DFT results

formula & space group & system & theory & result & lab value \\
\hline
rhombohedral Hg$_{6}$CdSe$_{7}$ & R3m & - & PBEsol0 & atomic volume 28.2 Å3/atom & - \\
tetragonal Rh$_{4}$TiTa$_{3}$ & I4/mmm & - & PET-OMat-S (machine-learned potential) & elastic tensor component C$_{44}$ 85.02 GPa; Poisson's ratio (Hill) 0.373; polycrystalline longitudinal elastic wave velocity v$_{l}$ 4.748 km s⁻¹; S-wave velocity of the polycrystalline material 2.140 km s⁻¹; Θ$_{D}$ (elastic) 286.8 K & - \\
monoclinic PbSn$_{2}$Si & C2 & - & HSE06 hybrid DFT & atomic volume 32.1 Å3/atom & - \\
orthorhombic B$_{4}$PAs$_{2}$Sb & Pmm2 & - & DFT (PBEsol) & bulk modulus B 136 GPa & - \\
tetragonal Al$_{2}$AsSb & I$\bar{4}$2d & +2.4% biaxial strain in the (001) plane, other dimensions held & r2SCAN meta-GGA & calculated E$_{g}$ (direct) 1.485 eV & - \\
orthorhombic GaInAu$_{2}$O$_{4}$ & Pmma & - & DFT (PBEsol) & heat of formation -1.09 eV/atom & - \\
tetragonal Ga$_{4}$AsSb$_{3}$ & I$\bar{4}$2m & - & HSE06 hybrid DFT & calculated E$_{g}$ (direct) 0.743 eV & GaAs0.25Sb0.75 (alloy, F-43m): band gap 0.68 eV (polycrystal, 300 K, optical) \\
rhombohedral Ni$_{3}$PtO$_{6}$ & R3 & +1% biaxial strain in the (0001) plane & MVS & calculated E$_{g}$ (direct) 0.577 eV & - \\